## bare (111) face of Cu₂O, surface Cu atom (bonded to O; 1.1 Å below the adsorbate-free surface's top heavy atom; one of 4 alike) beside reacted 1,3-dimethylimidazol-2-ylidene (turned into C5H8N2O (with O from the slab, with no bond to the surface)), coverage 0.81 × 10¹⁴ cm⁻²
HSE06 ΔSCF on r²SCAN+rVV10 geometries results
remark: its lab check passed, but had no case like this; another termination may be more stable; the surface is metastable, as it has a lower form; includes a rearrangement of the slab; other products may be lower; less sure for a transition metal in a compound
Cu 2p3/2 core-level shift with respect to the substrate line: 0.19 eV